DFT results

| compound | symmetry | system | method | work function [eV] |
|---|---|---|---|---|
| BaMgPb | P4/nmm | (001) surface | r2SCAN | 1.72 |
| IrAlSi | Pnma | (100) surface | r2SCAN | 4.71 |